DFT results

Compound & Space group & Theory & Remark & Energy of mixing from Sr4SnS5 and Ba4SnS5 in the I4/m structure [meV/atom] \\
\hline
Ba2S5SnSr2 & Cm & SCAN & doubtful: it includes the strain energy of another functional's geometry & 6.974 \\